vdW-DF gives hexagonal SrRuZn [P-6m2] a min. optical phonon freq. at Γ (imag. as negative) of 108.8 cm^-1.

rSCAN gives Y2ZnSb [Amm2] (remark: doubtful: it includes the strain energy of another functional's geometry) a formation energy from the elements of -0.86 eV atom⁻¹.

PBEsol on HSE06 bands with spin–orbit coupling gives trigonal BaZnPH [P3m1] a 300 K electron mobility averaged over x, y and z of 122.6 cm²/Vs, a basal-plane electron mobility at room temperature of 166.2 cm²/Vs, an electron mobility μ_e in the c direction at room temperature of 35.49 cm²/Vs, a directionally averaged hole mobility at room temperature of 59.24 cm²/Vs, a mobility of holes parallel to the basal plane at room temperature of 75.19 cm²/Vs and a hole mobility μ_h along [001] at room temperature of 27.33 cm²/Vs.

r2SCAN predicts that tetragonal Lu₂Pd₂PBiO₂ [P4mm] has a volume per atom of 18.0 A^3/atom.

r2SCAN gives monoclinic BaYZnAg₃ [Cc] a formation energy from the elements of -0.23 eV atom⁻¹.

r2SCAN predicts that tetragonal TiMo₂Al₂ [P4/mbm] (remark: doubtful) has an electron-phonon resistivity at 300 K of 76.4 micro-ohm cm.

PBEsol predicts that tetragonal W₂MoPt [P4/mmm] has a C13 of 264.7 GPa, a C33 of 411.1 GPa, a C44 of 189.7 GPa, a ν_H of 0.318, a polycrystalline longitudinal sound velocity of 5.215 km/s and a polycrystalline shear wave velocity of 2.692 km/s.

HISS gives V4MoAl [P4/mmm] (at 2 GPa) a volume per atom of 13.5 A^3/atom.

PBEsol gives tetragonal CaAl₄ [I4/mmm] an electron-phonon resistivity at 300 K of 22.1 micro-ohm cm.

HSE06 gives tetragonal NbCoNiSi₂ [I-4m2] (remark: doubtful) a G_Hill of 96.79 GPa, an E_VRH of 249.2 GPa, a C11 of 300.1 GPa, a C12 of 129.8 GPa, a C13 of 146.2 GPa and a C33 of 311.7 GPa.

mBEEF gives trigonal PdNi₂InSb [P3m1] (P = 10 GPa) a near-Fermi-level density of states (DOS, window half-width ≈ 0.2 eV) of 0.451 states/eV per atom.

r2SCAN predicts that orthorhombic lanthanum gallium oxide [Pnma] ((001) in-plane biaxial strain of -0.75%) has a distance from gallium to the furthest atom in its first coordination sphere of 1.975 Å and an out-of-plane strain ε_⊥ for the (001) orientation of 0.588 %.